Calculated properties

At the LAK on r2SCAN geometries level, an O atom (neighbours Ga at 1.95 Å (which has 4 O), Zn at 2.11 Å (4 O), Zn at 2.17 Å (5 O), In at 2.20 Å (5 O); 2.24 Å from the defect) at an O vacancy (charge +2; the missing O was bonded to 1 In, 1 Ga and 2 Zn; nearest metals Zn at 1.9 Å, Ga at 2.4 Å, Zn at 2.5 Å, In at 2.6 Å and Ga at 3.4 Å) in InGaZnO4 in the amorphous state (remark: such values missed their lab check; a learned potential made the glass; includes a lasting rearrangement of the glass) shows a ¹⁷O quadrupole coupling constant (C_Q) of -2.89 MHz and an EFG asymmetry parameter η of 0.49.